compound & space group & case & functional & remark & result \\
\hline
tetragonal Ta$_3$Mo$_5$ & P4/mmm & - & r2SCAN & - & enthalpy of formation -0.2 eV atom⁻¹ \\
HgIn4P4S & R3m & temperature: 300, mass of: Hg, mass: 114.8 & Boltzmann equation in r2SCAN, with Hg's mass set to 114.8 & - & orientation-averaged phonon thermal conductivity at 300 K from the Boltzmann transport equation using r²SCAN and a modified mass for one element 4.92 W/(m K); phonon thermal conductivity κ$_{ph}$ in the highest-κ direction at 300 K, from the Boltzmann equation with r2SCAN and a modified mass for one element 6.30 W/(m K); lattice thermal conductivity along the least conductive direction at 300 K (BTE, r2SCAN, one element's atomic mass modified) 2.16 W/(m K); κ$_L$,max/κ$_L$,min at 300 K (r²SCAN, BTE, mass of one element modified) 2.92; isotopically pure average lattice thermal conductivity at 300 K (r2SCAN, BTE, one element's mass changed) 4.94 W/(m K); r²SCAN BTE mode-averaged phonon linewidth normalized by frequency at 300 K with mass substitution on one element 1.98 % \\
rhombohedral Zr$_3$TaFe$_8$ & R3m & - & r2SCAN+DMFT at 600 K with a fixed double counting, paramagnetic, from the conductivity under 0.5 eV & - & effective plasma frequency ω$_p$ from the DMFT optical spectral weight below 0.5 eV 4.39 eV \\
stannite CuZn$_2$GaSe$_4$ & - & - & strained cells' levels (r2SCAN, without spin-orbit coupling) & - & hole deformation potential 1.6 eV \\
tetragonal Nb$_3$Si$_2$ & P4/mbm & - & r2SCAN+rVV10 & - & signed spin polarisation of the current (majority +, minority −) 0.00 %; rms Fermi velocity 3.80 10⁵ m/s; ω$_p$,min over all directions 3.03 eV; electron mean free path–resistivity product λρ_0 12.9 10⁻¹⁶ Ω m²; resistivity–mean free path product along the most favorable axis 11.4 10⁻¹⁶ Ω m²; worst-axis ρλ product 17.8 10⁻¹⁶ Ω m² \\
hexagonal YNb$_6$Sn$_6$ & P6/mmm & - & r2SCAN & - & net magnetization 0.0 Bohr magnetons per atom \\
monoclinic CdGa$_4$Sb$_4$Se & Cm & temperature: 300 & Boltzmann equation in r2SCAN & - & isotropic average of the lattice thermal conductivity at 300 K at the r2SCAN level 9.27 W/(m K); lattice thermal conductivity along the least conductive direction at 300 K (BTE, r2SCAN) 8.16 W/(m K); κ$_L$,max/κ$_L$,min at 300 K (r2SCAN, BTE) 1.32; mean relative spectral width of the phonon modes at 300 K from Boltzmann transport theory at the r²SCAN level 0.80 %; relative coherence contribution to the lattice thermal conductivity at 300 K (BTE, r2SCAN) 1.00 % \\
monoclinic Ba$_3$LaO$_4$ & C2/m & - & r2SCAN+rVV10 & - & ρ 6.49 g cm⁻³; E$_{hull}$ (compound itself excluded from the hull) 10 meV/atom; E$_{coh}$ per atom 5.72 eV atom⁻¹; DOS at the Fermi level 0.22 per eV per atom \\
tetragonal Cu$_2$ZnGeTe$_4$ & I-4 & - & r2SCAN & - & energy width of the hyperbolic regime 0.00 eV; chroma in the L*a*b* color space 7; CIELAB lightness 62.4; colour coordinate a* -2; colour coordinate b* -7; solar absorptivity of a planar surface 65 % \\
orthorhombic NiRu$_3$Al$_4$ & Pmmm & - & r2SCAN with the coupling to phonons & - & r2SCAN electronic specific heat coefficient γ, including any spin-orbit correction 11.89 mJ/(mol K²) \\
tetragonal BaPd$_2$O$_4$ & I4$_1$/a & - & r2SCAN & - & ρ 6.73 g cm⁻³; E$_{hull}$ (compound itself excluded from the hull) 76 meV/atom; E$_{coh}$ per atom 4.37 eV atom⁻¹; DOS at the Fermi level 0.46 per eV per atom \\
Cu2InGaTeS3 & P1 & - & r2SCAN & - & enthalpy of formation -0.6 eV atom⁻¹ \\
trigonal NbVInC & P-3m1 & - & r2SCAN & - & energy width of the hyperbolic regime 0.00 eV; chroma in the L*a*b* color space 3; CIELAB lightness 75; colour coordinate a* 0.00; colour coordinate b* -3; lowest of the three principal plasma energies 1.20 eV \\
orthorhombic ZnAl$_2$GeN$_4$ & Pmn2$_1$ & temperature: 300 & r2SCAN & - & r2SCAN BTE lattice thermal conductivity along c at 300 K 75.56 W/(m K) \\
tetragonal Sr$_4$Cd$_3$Tl & I4/mmm & - & PBEsol & - & phonon-limited electrical resistivity at 300 K in the lowest-resistivity direction 28.91 μΩ cm; electrical resistivity anisotropy ratio (max/min) 1.21; electron-phonon resistivity at 77 K in the Ziman approximation 7.42 μΩ cm; phonon-limited temperature coefficient of resistivity α (300 K) 0.339 % per K; Drude transport lifetime τ$_{tr}$ at T = 300 K 10.8 fs; DFT-PBEsol intraband plasma frequency 3.72 eV \\
tetragonal MgHf$_2$ & I4/mmm & - & Meep, on r2SCAN & - & contrast for dense lines and spaces on the mask 92.6 %; mask ΔBF between two pitches 12.1 nm \\
monoclinic Ru$_2$O$_5$(11-1) slab & C2/c & - & r2SCAN & - & surface energy 1.1 J/m2 \\
tetragonal AgHg$_2$AlS$_4$ & I-4 & - & perturbation theory (r2SCAN) & - & ε$_∞$ (AMSET input) 7.1 \\
Pd2 Si1 Tm1 & No. 62 & - & r2SCAN & 4f levels left out & calculated VBM–CBM gap 0.0 eV \\
monoclinic Ti$_5$O$_2$ & C2/c & - & r2SCAN & - & ρ 4.98 g cm⁻³; E$_{hull}$ (compound itself excluded from the hull) 15 meV/atom; E$_{coh}$ per atom 5.87 eV atom⁻¹; DOS at the Fermi level 0.39 per eV per atom \\
tetragonal ordered BeTe$_{0.75}$Se$_{0.25}$(100) slab & P-4m2 & - & r2SCAN+rVV10 & - & surface energy 0.6 J/m2 \\
monoclinic Ag$_2$MgGeO$_4$ & Pc & - & r2SCAN & - & ρ 5.67 g cm⁻³; E$_{hull}$ (compound itself excluded from the hull) 41 meV/atom; E$_{coh}$ per atom 4.30 eV atom⁻¹ \\
monoclinic Rb$_6$AlSb$_3$ & P2$_1$/m & - & PBEsol, with the gap widened to HSE06's & - & ion-clamped dielectric constant (E$_g$ increased to the HSE06 value) 6.4; static dielectric constant with the band gap corrected to the HSE06 value 12.7 \\
wolframite-type indium tantalate & - & - & G0W0 with the Bethe-Salpeter equation (from r2SCAN) & estimated for the indirect exciton, with the direct one at 5.34 eV & calculated optical bandgap at the G0W0/BSE level 5.13 eV \\